At the DFT-r2SCAN level, near-interfacial V_O defect with one N atom added, a-HfO₂ on a-InGa₃Zn₂O₈ (2.0 angstroms inside the HfO₂ (amorphous) from interface 1) (remark: one site in one model; shallow levels aren't counted; includes a wider rearrangement of the stack) shows an equilibrium charge state over the entire bandgap of amorphous InGa₃Zn₂O₈ of 4 e.

According to DFT-HSE06, Sn_Ga + H near the interface of amorphous Al₂O₃ on amorphous InGa₃Zn₂O₈ (2.2 angstroms inside the InGa₃Zn₂O₈ (amorphous) from interface 1) (remark: one site in one model; shallow levels aren't counted) has an equilibrium charge state over the entire bandgap of amorphous InGa₃Zn₂O₈ of 2 e.